Simulation summary

[revTPSS] ordered Mg0.5Zn0.5O (space group P3m1) (remark: doubtful: it includes the strain energy of another functional's geometry): relative energy vs. the C2/m polymorph = 48.92 meV per atom
[PBE] GeSiCSn (space group Pmm2), external pressure of 16 GPa: theoretical energy band gap = 0.00 eV
[PBEsol] plumbous oxide (PbO), isolated sheet, lattice fixed to that of SnO: EA = 1.83 eV
[LDA] t-zirconium(IV) oxide, +3.6% strain applied along the [110] axis (remark: doubtful): m_h* (harmonic average over directions) = 1.315 mₑ
[PBEsol] zinc-blende CdS (space group F-43m), -1.5% biaxial strain in the (110) plane, other dimensions held (remark: doubtful): mean electronic dielectric constant ε_∞ = 6.389, direction-averaged n(0) = 2.528; vs experiment: unstrained CdS (hawleyite, F-43m): refractive index = 2.5 (at 589 nm); unstrained CdS (zincblende, F-43m): electronic permittivity = 5.27
[PW91] ReMoS4, isolated sheet, lattice fixed to that of MoReSe4: work function = 4.47 eV
[MS2] Pt2Mo-type Ni2V (space group Immm), (100)-plane biaxial strain: -1.5%: average electron speed at the Fermi level = 3.346 10⁵ m/s
[LDA] ordered GaSe0.5S0.5 (space group P-3m1) (remark: doubtful: it includes the strain energy of another functional's geometry): ΔE_f = -0.62 eV per atom
[PW91] PbSnPBi (space group R3m), external pressure of 4 GPa: density of states N(E) averaged over approximately E_F ± 0.2 eV = 0.357 states/eV per atom
[PET-MAD-S 1.6 (machine-learned potential)] ordered Hf0.5Zr0.5H2 (space group P4/mmm): V/N = 9.0 Å^3/atom
[PBEsol] cubic rubidium trifluorocadmate: theoretical energy band gap = 2.94 eV
[PET-OMAD-S+D3(BJ) (machine-learned potential)] MoTiLi2O6 (space group R3): minimum optical phonon frequency ω_min at the Γ point (imaginary modes negative) = 170.3 cm^-1